Na₃AlP₂ [Ibam, #72], Te on the P site, 12.5% Te
functional: r2SCAN meta-GGA
theoretical largest E_g near the Fermi energy: 1.857 eV
theoretical energy gap between occupied and unoccupied states: 0.000 eV

sinoite (Si₂N₂O), Ga on the Si site, 1 in 12
functional: DFT (PBE)
substitution energy E_sub: 4.09 eV

MnFe₂Ni₃(110) slab [Pmmm, #47], 6.1 Å film
functional: DFT (PBEsol)
mean nearest-neighbour (NN) spacing: 2.424 Å
film thickness (nucleus to nucleus): 4.459 Å
minimum interatomic distance: 2.379 Å

NbWMoSi6 [Fmm2]
functional: rSCAN
remark: doubtful: the average over energy may be far from the value at the Fermi level itself, and can even change the other way
average DOS within approximately ±0.4 eV of the Fermi level: 0.246 states/eV per atom

GaAs [P3m1], Al substituting for Ga, 1 in 18
functional: DFT (PBE)
theoretical largest E_g near the Fermi energy: 0.421 eV
theoretical energy gap between occupied and unoccupied states: 0.421 eV
experimental value: undoped GaAs (F-43m): band gap = 1.35 eV (direct)

Ga₂Al₂GeO₈ [C2/m, #12]
functional: DFT (PBEsol)
lowest zone-centre optic mode frequency (negative when imaginary): 112.7 cm-1

kochkarite (PbBi₄Te₇), neutral Pb-on-Bi antisite (site 1 of 2), 36-atom cell
functional: DFT-LDA
theoretical largest E_g near the Fermi energy: 0.276 eV
theoretical energy gap between occupied and unoccupied states: 0.000 eV
experimental value: undoped PbBi4Te7 (P-3m1): band gap = 0.2 eV

tetragonal ZrOS(100) slab [P4/nmm, #129], 9.0 Å film
functional: DFT (PBE)
surface energy γ: 0.73 J m⁻²